First-principles data

At the HSE06 hybrid DFT level, LiAlSe2 (space group I-42d) (-0.8% uniaxial strain along [100]) shows a volume of 23 Å³ per atom.
According to r2SCAN meta-GGA, BaNiCu2 (space group R3m) has a volume of 21 Å³ per atom.
At the DFT-LDA level, C<sub>18</sub>H<sub>4</sub>I<sub>4</sub>N<sub>4</sub>S<sub>4</sub> (space group #2) (P = 4 GPa) shows a calculated smallest direct gap of 1.119 eV.
At the r2SCAN meta-GGA level, V<sub>2</sub>O (space group #164) shows a density of states within about 0.2 eV of the Fermi level of 0.660 states/eV per atom and a mean Fermi velocity of 2.551 10⁵ m/s.
According to vdW-DF-C09, Cr<sub>2</sub>CoSe<sub>4</sub> (space group #12) has a net moment of 1.0 μB per atom.
According to DFT (PBEsol), TaRh (space group Pmma) has a transverse speed of sound in a polycrystal of 2.343 km/s and an elastic Debye temperature of 315.6 K.
At the DFT-LDA level, Cu<sub>2</sub>V<sub>3</sub>Ta (space group #2) (remark: doubtful: it includes the strain energy of another functional's geometry) shows an energy relative to the Amm2 order of 2.864 meV/atom.
According to HSE06+D3(BJ), C<sub>18</sub>H<sub>16</sub>N<sub>2</sub>O<sub>4</sub> (space group #2) (P = 3 GPa) has a calculated smallest direct gap of 3.368 eV and a hole mass (harmonic mean over directions) of 2.866 m_e.
According to r2SCAN meta-GGA, Co<sub>3</sub>Cr (space group #139) has a net moment of 1.3 μB per atom.
At the WC level, NaCl-type erbium phosphide ((110)-plane biaxial strain: +3.6%, cell clamped out of plane) (remark: not the ground state; doubtful: the run may have ended in a false, metastable or unconverged electronic or spin state) shows a density of states within about 0.2 eV of the Fermi level of 8.555 states/eV per atom, a mean Fermi velocity of 0.350 10⁵ m/s, a spin polarisation near the Fermi level of -95.89 % and a largest spin moment on one atom of 2.655 μB. Experiment gives unstrained ErP (Fm-3m) an ordered moment of 5.7 μB (for Er).
According to r2SCAN meta-GGA, HgAuY<sub>4</sub> (space group #123) has a bulk modulus of 58 GPa.
At the DD-r2SCANH level, GaInB<sub>2</sub>N<sub>4</sub> (space group #121) shows a calculated band gap of 3.7 eV.